{"compound": "PtNi3Ge2Si2", "space_group": "Pm", "method": "SevenNet-l3i5 (machine-learned potential)", "bulk modulus B [GPa]": 147}
{"compound": "HfTiN2", "space_group": "P4/mmm", "method": "rev-vdW-DF2", "bulk modulus B [GPa]": 274}
{"compound": "InGa3S4", "space_group": "P3m1", "method": "PET-OMat-S+D3(BJ) (machine-learned potential)", "bulk modulus B [GPa]": 34}
{"compound": "orthorhombic GeTiO4", "space_group": "Cmmm", "system": "on the lattice of GeSiO4", "method": "rigid-ion Morse (force field)", "bulk modulus B [GPa]": 416}
{"compound": "hexagonal Sr3BPO3", "space_group": "P6_3/mmc", "method": "SevenNet-0 (machine-learned potential)", "bulk modulus B [GPa]": 49}
{"compound": "trigonal TaTiCN", "space_group": "P3m1", "method": "PET-OMAD-S (machine-learned potential)", "bulk modulus B [GPa]": 275}
{"compound": "monoclinic SnSiN2O", "space_group": "Cc", "method": "SevenNet-0+D3(BJ) (machine-learned potential)", "bulk modulus B [GPa]": 67}
{"compound": "tetragonal YSiGeNbS8", "space_group": "I-4m2", "method": "LDA", "bulk modulus B [GPa]": 89}
{"compound": "hexagonal ordered Si0.5Ge0.5", "space_group": "P6_3mc", "system": "on the lattice of SiSn", "method": "GGA-PBE", "bulk modulus B [GPa]": 17}
{"compound": "orthorhombic CoVSi2", "space_group": "Pmmm", "method": "PET-OMat-S (machine-learned potential)", "bulk modulus B [GPa]": 181}
{"compound": "monoclinic MoPdSi2", "space_group": "P2_1", "method": "PET-OMat-S (machine-learned potential)", "bulk modulus B [GPa]": 165}
{"compound": "rhombohedral Zr5C2N3", "space_group": "R-3m", "method": "PET-OMAD-S (machine-learned potential)", "bulk modulus B [GPa]": 230}
{"compound": "GaAlN2", "space_group": "R3m", "system": "on the lattice of InAlN2", "method": "GGA-PBE", "bulk modulus B [GPa]": 81}
{"compound": "MgMn2Te3", "space_group": "P-3m1", "method": "SevenNet-l3i5 (machine-learned potential)", "bulk modulus B [GPa]": 39}
{"compound": "orthorhombic ordered ZnSe0.8Te0.2", "space_group": "Imm2", "method": "PET-OMAD-S (machine-learned potential)", "bulk modulus B [GPa]": 59}
{"compound": "orthorhombic cuprous sulfide (Cu2S)", "space_group": "Cmcm", "method": "r²SCAN+rVV10", "bulk modulus B [GPa]": 62}